Calculated properties

Task: estimate the rev-vdW-DF2 result for the band of the Si-O stretch of O bonded to Hf and Si (mixed with the motion of the slab's own bonds; one mode per cell) at the reacting site before the step O-H* + O-HfCl3* → (O)2HfCl2* + HCl (earlier: HfCl4 binds at O-H and loses Cl as HCl) on amorphous SiO2 surface with 4.1 OH groups per nm² (1.5 nm² cell) (remark: not checked against measurements; one small patch, and a learned potential made the glass).
Answer: infrared intensity (per cell, field normal to the surface) 320 km/mol

Task: estimate the LAK on r2SCAN geometries result for a Zn atom (bonded to 4 O; 2.55 Å from the defect) at an O vacancy holding one H (charge +1; as H on metal; the missing O was bonded to 3 Ga; nearest metals Ga at 1.6 Å, Ga at 2.1 Å, Ga at 2.7 Å, Ga at 2.8 Å and In at 3.3 Å) in non-crystalline InGaZnO4 formed by cooling at 3 kelvin per picosecond (remark: such values missed their lab check; a learned potential made the glass; includes a lasting rearrangement of the glass).
Answer: quadrupole coupling C_Q of ⁶⁷Zn -17.8 MHz

Q: What does rev-vdW-DF2 give for Ta(CH3C(CH2)(CH3)N)(N(CH3)2)3 adsorbed on N-terminated ε-TaN(10-11)?
A: The shortest bond from adsorbate Ta to surface N is 2.01 Å, the shortest bond from adsorbate Ta to surface Ta is 3.10 Å, the shortest bond from adsorbate C to surface Ta is 2.20 Å, the shortest bond from adsorbate N to surface Ta is 2.24 Å, the longest C-C bond length within the adsorbate is 1.55 Å and the longest Ta-N bond length within the adsorbate is 2.45 Å.

Task: estimate the harmonic transition-state theory on rev-vdW-DF2 result for dissociation of adsorbed CH3C into CH2C* and H* on Al-terminated Al3Ta(110) (remark: this method missed its lab check on barriers).
Answer: log10 of the forward rate constant in s⁻¹ (200 °C) 1.5, log10 of the forward rate constant in s⁻¹ (300 °C) 3.4, log10 of the forward rate constant in s⁻¹ (400 °C) 4.8 and log10 of the backward rate constant in s⁻¹ (300 °C, per site at unit coverages) 7.3

Q: What does r2SCAN on HSE06 geometries give for hafnium-site tantalum in baddeleyite-type hafnium dioxide (charge 0, spin 1/2, about C1 symmetry, nucleus: O with 1 Ta at 2.01 Å and 2 Hf at 2.07 to 2.13 Å, 2.01 Å from the atom with the most spin)?
A: The quadrupole coupling eQVzz/h of ¹⁷O is -1.36 MHz and the net spin on the atom (in its Voronoi cell) is 0.030 electrons.

Q: What does DFT (PBEsol) give for ZrO2:Nd (6.25 cat%) in the monoclinic P21/c phase with compensating V_O on 1.56% of sites (clamped to the polar phase's (001) plane at +2% biaxial strain, in its own lowest orientation, one quasi-random Zr30Nd2O63 cell) (remark: not checked against measurements)?
A: The mean static permittivity (at fixed strain) is 20.8, the static permittivity normal to the film (at fixed strain, with its long axis in the film's plane and its twofold axis in the film's plane) is 23.6, the mean optical permittivity is 5.22, the lowest principal static permittivity (at fixed strain) is 17.7, the middle principal static permittivity (at fixed strain) is 21.2 and the highest principal static permittivity (at fixed strain) is 23.6.

Q: What does harmonic transition-state theory on r2SCAN+rVV10//rev-vdW-DF2 give for CNH* dissociation into NH* and C* on the Si-terminated PtSi(011) surface (lattice parameters b < a < c) (remark: the same calculation in rev-vdW-DF2 missed its lab check on barriers; the surface itself rearranges)?
A: The log10 of the forward rate constant in s⁻¹ (200 °C) is -13.3, the log10 of the forward rate constant in s⁻¹ (300 °C) is -9.0, the log10 of the forward rate constant in s⁻¹ (400 °C) is -6.0 and the log10 of the backward rate constant in s⁻¹ (300 °C, per site at unit coverages) is -0.7.

Task: estimate the r2SCAN+rVV10 result for a C atom (bonded to 3 H and O) of intact adsorbed MeOH on clean CoSi2(111) surface with Si–Co–Si trilayer termination (coverage 0.91 per nm²).
Answer: bond length C-H 1.09 Å, bond length C-O 1.46 Å and height above the adsorbate-free surface's top heavy atom 2.7 Å

Q: What does transition-state theory on HSE06-D3(BJ)//r2SCAN+rVV10 give for the reaction RuO3(OH)* + H2 → (RuO3(OH)·H2)* (with its H-H bond parted) on amorphous Al2O3 with 7.2 OH per nm², carrying the product of O-H* + RuO4 → O-RuO3(OH)* (1.11 nm² cell, gas at 10 Pa) (remark: not checked against measurements; one patch of a glass that a learned potential made; the slab has a lower form)?
A: The log10 of the reverse rate constant in s⁻¹ (250 °C) is -28.0 and the log10 of the reaction probability per collision (250 °C) is -2.7.

Task: estimate the rev-vdW-DF2 result for CHOH adsorbed on RhAl(110) exposing both Al and Rh atoms (remark: this method missed its lab check).
Answer: formation energy (against CH4(g), H2O(g) and H2(g)) 1.62 eV

Task: estimate the HSE06 on r2SCAN+rVV10 geometries result for a Pca2_1 ZrO2 (001) slab in vacuum (6 cation layers) (polar axis c, with 3 H2O taken up on each face and 1 × (H⁺ taken off on the positive face and H⁺ added on the negative face) per 27 Å² cell) (remark: not checked against measurements; some molecules are loosely bound and turn easily; sensitive to the arrangement of H; the k-mesh can miss a band edge).
Answer: ionisation energy (polarization's positive face) 7.14 eV, ionisation energy (polarization's negative face) 6.13 eV, electron affinity (polarization's positive face) 1.64 eV, electron affinity (polarization's negative face) 0.63 eV and calculated band gap (counting any surface states) 5.50 eV

Q: What does DD-RSH-CAM give for selenium-site silicon in wurtzite cadmium(II) selenide (remark: spin-orbit coupling matters here, and is left out)?
A: The transition level above valence band (+4/+2) is 0.67 eV, the transition level below conduction band (+4/+2) is 1.43 eV, the transition level above valence band (+2/0) is 1.10 eV, the transition level below conduction band (+2/0) is 1.01 eV, the transition level above valence band (0/-1) is 1.48 eV and the transition level below conduction band (0/-1) is 0.62 eV.

Q: What does rev-vdW-DF2 give for MoF6 adsorbed on Mo(110) already carrying 10.7 Si adatoms per square nanometre (1.12 nm² cell) (remark: this method missed its lab check on clean surfaces; the surface itself rearranges)?
A: The adsorption energy (negative if bound) is -1.89 eV and the change in adsorption energy from the clean surface (positive if weaker) is 0.70 eV.

Q: What does PW6B95-D3(BJ)//ωB97X-D3(BJ) give for the reactant complex of the gas-phase reaction Ru(chd)(CO)2 + SiH3OH → RuH(OSiH3)(chd)(CO)2 (singlet; second reactant: a molecular model of a lone silanol, in its smallest model; surface modeled: silica; chd: 1,3-cyclohexadiene) (remark: not checked against measurements)?
A: The enthalpy at 298 K relative to the separated reactants is -103.2 kJ/mol.

Q: What does RPBE//rev-vdW-DF2 give for the reaction Ti(N(CH3)2)3(Cp)* → Ti(CH3NCH2)(N(CH3)2)2(Cp)* + H* on Al-terminated Al3Ti(110)?
A: The energy of the transition state relative to the gas-phase reactant is 2.20 eV.

Q: What does r2SCAN-D4//PBE0-D3(BJ) give for the gas-phase reaction Zr(OMe)3(OtBu) → Zr(OH)(OMe)3 + Me2C=CH2 (remark: not checked against measurements)?
A: The reaction enthalpy at 298 K is 73.9 kJ/mol.

Q: What does r2SCAN + transition-state theory with r2SCAN vibrations give for surface V_Si on Ta2Si(110) (CuAl2 prototype, Si/Ta termination) (ideal cut, lowest-energy termination) (remark: this method missed its lab check on pure metals' adatoms; its lowest form is Ta vacancy plus Ta on Si's site; this ideal face wouldn't be stable in equilibrium)?
A: The log10 of the defect's own diffusion coefficient in cm²/s at 300 °C (across [001]) is -18.6, the log10 of the surface mass-transport diffusivity δD in cm³/s at 100 °C (across [001], stoichiometric crystal) is -54.7, the log10 of the surface mass-transport diffusivity δD in cm³/s at 300 °C (across [001], stoichiometric crystal) is -38.6 and the log10 of the surface mass-transport diffusivity δD in cm³/s at 400 °C (across [001], stoichiometric crystal) is -34.1.

Q: What does RPBE//r2SCAN+rVV10 give for the reaction N-SiH3* + H → N-SiH2* + H2 (hydrogen abstraction by a radical; following N-H* + SiH3(NiPr2) → N-SiH3* + HNiPr2; the grafted Si is bonded to one NH of the surface) on NH2/NH-terminated β-Si3N4(0001) (6.0 NH2 nm⁻², 6.0 NH nm⁻²) (1.50 nm² cell) (remark: not checked against measurements)?
A: The reaction energy (from the separated reactants to the separated products) is -0.83 eV, the reaction energy (from the separated reactants to the adsorbed products, before desorption) is -0.82 eV and the desorption energy of the gaseous product is -0.01 eV.

Task: estimate the RPBE//rev-vdW-DF2 result for an adlayer of Cp on Ni-terminated δ-Ni2Si(100) (axes b < a < c) (1.57 nm² cell) (remark: not checked against measurements; at best metastable in rev-vdW-DF2; a forced packing, past saturation).
Answer: mean formation energy per adsorbate (5.1 per nm², against CH4(g) and H2(g)) 7.65 eV

Task: estimate the rev-vdW-DF2//r2SCAN+rVV10 result for the etch reaction 1/2 In2O3(s) + 3 HCl(g) + 2 CH3CN(g) → InCl3(CH3CN)2(g) + 1.5 H2O(g) of bulk In2O3 (Ia-3) (remark: only r2SCAN+rVV10 has a lab check's verdict).
Answer: overall reaction energy per atom removed -1.57 eV

Q: What does r2SCAN+rVV10 give for the reaction ZnEt2 → ZnEt* + Et* (dissociative adsorption) on Ru(0001) clean surface (1.01 nm² cell)?
A: The zero-point correction to the reaction energy (from the separated reactants to the product) is -0.04 eV.

Task: estimate the r2SCAN+rVV10 result for AlN (wurtzite), Gd content 16.7% of cation sites ((0001) film at -1% biaxial strain, one quasi-random Al40Gd8N48 cell, uniform polarization reversal through the layered hexagonal structure).
Answer: spontaneous polarization (half the charge switched along c) 126.4 μC/cm², mean travel of the anions relative to the cations 1.217 Å and effective charge of an anion over its travel -2.95 e

Q: What does LAK on r2SCAN geometries give for an O atom (bonded to 2 In and 1 Ga at 1.81 to 2.27 Å) in a-In-Ga-O (cation ratio In:Ga = 2:1) (defect-free, quenched sample 2) (remark: such values missed their lab check; a learned potential made the glass)?
A: The quadrupole coupling C_Q of ¹⁷O is 2.22 MHz.

Q: What does ωB97M-V//PBE0-D3(BJ) give for the gas-phase reaction Hf(NHMe)4 → HfH(NHMe)3 + HN=CH2 (remark: not checked against measurements)?
A: The reaction enthalpy at 298 K is 200.0 kJ/mol, the Gibbs energy of reaction at 298 K and 1 bar is 153 kJ/mol, the Gibbs energy of reaction at 500 K and 1 bar is 120 kJ/mol and the Gibbs energy of reaction at 700 K and 1 bar is 87 kJ/mol.